With DFT-r2SCAN, we obtain for Al substituting for In (site 2 of 2) in Ti4AuIn3 (P4/mmm) (1 in 12) a lattice parameter a of 2.957 angstrom, a lattice constant c of 16.64 angstrom, an avg. dopant–NN distance (12 neighbors) of 2.944 angstrom and a volume change per atom of -1.029 %.
With HSE06+D3, we obtain for Hf substituting for Sn in 1T-SnSe2 (P-3m1) (5.56% Hf) a lattice parameter a of 3.813 angstrom, a lattice constant c of 6.338 angstrom, an avg. dopant–NN distance (6 neighbors) of 2.687 angstrom and a volume change per atom of -0.029 %.
Calculations on Cu incorporated on the Mg sublattice in MgRhRuZr (P4mm) (on 1 of 8 sublattice sites) with DFT-r2SCAN yield a lattice parameter a of 3.216 angstrom, a lattice constant c of 6.193 angstrom, an avg. dopant–NN distance (14 neighbors) of 2.901 angstrom and a volume change per atom of -1.070 %.
With DFT-r2SCAN, we obtain for InS<sub>2</sub>Se<sub>2</sub>Ta<sub>2</sub> (Imm2) a lattice parameter a of 3.424 angstrom, a unit-cell parameter b of 16.05 angstrom, a lattice constant c of 5.885 angstrom, a mass density of 7.174 g/cm^3, an avg. NN distance r<sub>NN</sub> of 2.591 angstrom and a shortest nearest-neighbor distance of 2.444 angstrom.